DFT results

crystal; symmetry; case; theory; remark; result
cubic AlCoRuTa; F-43m, No. 216; silicon substituting for aluminum, 1-in-8 replacement; vdW-DF2; -; "density of states within about 0.4 eV of the Fermi level 0.595 states/eV per atom; spin polarisation near the Fermi level 40.85 %; net spin moment of the cell 8.818 μB; largest spin moment on one atom 0.887 μB"
tetragonal SiW(1 0 0); P4/nmm, No. 129; 11.0 Å slab; rev-vdW-DF2; doubtful: it includes the strain energy of another functional's geometry; surface energy 3.30 J/m²
NiAs-type CoS; P63/mmc; (10-10) surface, 5.7 Å film; DFT-LDA; doubtful: it includes the strain energy of another functional's geometry; surface energy 0.68 J/m²
K2CdGeO4; I-4; (100) surface, 14.7 Å film; vdW-DF2; doubtful: it includes the strain energy of another functional's geometry; surface energy 0.59 J/m²
chalcopyrite AgInSe2; -; chromium substituting for indium, 1-in-8 replacement; r2SCAN+rVV10; -; "net spin moment of the cell 3 μB; largest spin moment on one atom 3.184 μB"
IOSc; -; two-dimensional crystal; DFT-LDA; -; electron affinity 4.16 eV
tetragonal V4W5(1 0 0); I4/mmm, No. 139; 9.2 Å slab; vdW-DF; -; work function 3.24 eV
Sc4MoAl3; I4/mmm; -; hybrid DFT (HSE06); doubtful: the average over energy may be far from the value at the Fermi level itself, and can even change the other way; density of states within about 0.4 eV of the Fermi level 0.391 states/eV per atom
NbIr; P4/mmm; Al substituting for Nb, 12.5% Al; DFT (r2SCAN); -; density of states within about 0.4 eV of the Fermi level 0.511 states/eV per atom
tetragonal MgSnTi2; P4/mmm, No. 123; indium substituting for magnesium, 1-in-8 replacement; r2SCAN+rVV10; -; substitution energy -0.43 eV
hexagonal AuSiY; P6_3/mmc, No. 194; tin substituting for silicon, 1-in-8 replacement; HSEsol; -; density of states within about 0.4 eV of the Fermi level 0.335 states/eV per atom
La3Ga3Ge; Imm2; neutral Ge vacancy, 35-atom cell; hybrid DFT (HSE06); -; density of states within about 0.4 eV of the Fermi level 0.611 states/eV per atom
cubic Cu3O4Y; Pm-3n, No. 223; fluorine substituting for oxygen, 1-in-16 replacement; DFT (PBEsol); -; density of states within about 0.4 eV of the Fermi level 0.388 states/eV per atom
rhombohedral Mg3O8V2; R-3m, No. 166; -; r2SCAN+D3(BJ)-ATM; -; formation energy -2.84 eV per atom
rhombohedral Co6Nb2Ta5(10-11); R-3m, No. 166; 4.2 Å slab; hybrid DFT (HSE06); -; magnetic moment 0.42 μB per atom
trigonal Cr2Mn(11-20); P-3m1, No. 164; 9.8 Å slab; MEAM (force field); -; surface energy 2.12 J/m²
tetragonal Co2Rh(1 0 1); P4/nmm, No. 129; 10.0 Å slab; optPBE-vdW; -; magnetic moment 1.20 μB per atom
hexagonal Ga5PtSc3(10-10); P-62m, No. 189; 11.4 Å slab; HSEsol; doubtful: it includes the strain energy of another functional's geometry; surface energy 1.79 J/m²
orthorhombic InMg2Ti3; Amm2, No. 38; -; AM05; -; density of states within about 0.4 eV of the Fermi level 1.083 states/eV per atom
tetragonal GaPt2SbTi2(1 1 0); I-42d, No. 122; 8.6 Å slab; DFT (r2SCAN); -; "mean distance to the nearest neighbour 2.537 Å; distance between the film's outermost nuclei 7.036 Å; shortest distance between two atoms 2.484 Å"
rhombohedral N2ScZr(11-20); R-3m, No. 166; 9.6 Å slab; HSE12s; -; theoretical band gap 0.00 eV
chalcopyrite AlCuTe2; -; nickel substituting for aluminum, with 25% nickel; PBEsol+DMFT; -; "largest lasting moment of a d shell in the paramagnet 0.368 μB; largest instantaneous moment of a d shell 1.018 μB"
trigonal Pt4S3Se7Ti; P3m1, No. 156; phosphorus substituting for sulfur (site 1 of 3), 1-in-9 replacement; HSE06+D3(BJ); -; density of states within about 0.4 eV of the Fermi level 0.131 states/eV per atom
monoclinic AgBS2(0 0 1); C2/c, No. 15; 9.2 Å slab; HSEsol; -; theoretical band gap 2.71 eV